DFT results

Within DFT-HSE06, neutral V_Sb (next to 1 Ga and 3 In) in GaIn3PSb3 (R3m) (supercell of 32 atoms) is found to have a density of electronic states g(E) within roughly 0.4 eV on either side of the Fermi level of 0.106 states/eV per atom.

Within DFT-r2SCAN, neutral La_Zn in ZnLa2Ca (Immm) (supercell of 36 atoms) is found to have a density of electronic states g(E) within roughly 0.4 eV on either side of the Fermi level of 1.002 states/eV per atom.

Sn_Si (site 1 of 3) in β′-Mg9Si5 (on 1 of 10 sublattice sites) was studied in r2SCAN+SOC (remark: doubtful: the average over energy may be far from the value at the Fermi level itself, and can even change the other way), where its density of electronic states g(E) within roughly 0.4 eV on either side of the Fermi level equals 0.082 states/eV per atom.

Ni_V in V2HfH4 (I4_1/a) (Ni doping level: 25%) was studied in r2SCAN+SOC, where its density of electronic states g(E) within roughly 0.4 eV on either side of the Fermi level equals 0.433 states/eV per atom.

Neutral B_i in AgPd14Cr (P4/mmm) (supercell of 32 atoms) was studied in SCAN+rVV10, where its density of electronic states g(E) within roughly 0.4 eV on either side of the Fermi level equals 1.099 states/eV per atom, its electron spin polarization in an energy window around EF equals 25.26 %, its total magnetic moment per cell equals 3.618 μ_B and its maximum local spin moment equals 3.279 μ_B.

Within MVS, Co8RhIrRu4 (Pm) (remark: doubtful: the run may have ended in a false, metastable or unconverged electronic or spin state) is found to have a density of electronic states g(E) within roughly 0.4 eV on either side of the Fermi level of 1.113 states/eV per atom, an electron spin polarization in an energy window around EF of -34.12 % and a maximum local spin moment of 1.990 μ_B.

Within HSEsol, MoTa3As4P4 (Cm) is found to have a density of electronic states g(E) within roughly 0.4 eV on either side of the Fermi level of 0.216 states/eV per atom.

Within DFT-r2SCAN, Ti2NbSi3C6 (P3m1) is found to have a density of electronic states g(E) within roughly 0.4 eV on either side of the Fermi level of 0.249 states/eV per atom.

A neutral Au vacancy (site 4 of 4) in Au9AgIn2 (P4/mmm) (24-atom cell) was studied in r2SCAN+SOC, where its density of electronic states g(E) within roughly 0.4 eV on either side of the Fermi level equals 0.313 states/eV per atom.

Ga4Ni3PdLa2 (P-4m2) was studied in SOGGA11, where its density of electronic states g(E) within roughly 0.4 eV on either side of the Fermi level equals 0.777 states/eV per atom.

Ga_Al (next to 2 Ir and 6 Rh) in Al6Rh5Ir (C2/m) (on 1 of 18 sublattice sites) was studied in DFT-PBEsol, where its density of electronic states g(E) within roughly 0.4 eV on either side of the Fermi level equals 0.342 states/eV per atom.

Sn_In in In2Zr9Sc (P4/mmm) (on 1 of 4 sublattice sites) was studied in DFT (LDA), where its density of electronic states g(E) within roughly 0.4 eV on either side of the Fermi level equals 1.216 states/eV per atom.